Within DD-RSH-CAM, the N_i defect in 3C-SiC is found to have a distance from the N atom to its nearest neighbour, C (charge +2) of 1.26 Å, a distance from the N atom to its nearest neighbour, C (charge +1) of 1.32 Å, a distance from the N atom to its nearest neighbour, C (charge 0) of 1.38 Å and a distance from the N atom to its nearest neighbour, C (charge -1) of 1.40 Å.